Calculated properties

transition-state theory on r2SCAN+rVV10 (no better than guessing on published processes) gives the initial uptake of dicarbonyl(cyclopentadienyl)(ethyl)ruthenium with no inhibitor on Si(100)-(2×1):H with one H per dimer atom versus amorphous SiO2 with 4.1 OH nm⁻² (p_precursor = 10 Pa) (remark: this method missed its lab check on sticking probabilities; first steps on ideal surfaces, not a film's selectivity; one patch of a glass that a learned potential made; the slab has a lower form; this approach missed its lab check on selectivity; uptake on SiO2 is rough) an uptake-rate ratio of hydrogen-passivated silicon to SiO2 at 150 °C (log10 scale) of -14.3, an uptake-rate ratio of hydrogen-passivated silicon to SiO2 at 250 °C (log10 scale) of -11.4 and an uptake-rate ratio of hydrogen-passivated silicon to SiO2 at 350 °C (log10 scale) of -9.5.